Computed values

Q: What does HSE06 hybrid DFT give for VNF [Cmmm] (remark: not the ground state)?
A: The calculated band gap is 0.0 eV.

Task: estimate the revPBE result for AlB5As6 [Amm2].
Answer: calculated band gap 0.0 eV

Q: What does WC give for Mg2Pt [P6_222] (ε_biax = -1% in the (10-10) plane)?
A: The calculated band gap is 0.0 eV.

Task: estimate the HSE06 hybrid DFT result for gamma-magnesium hydride [Pbcn].
Answer: calculated band gap 4.8 eV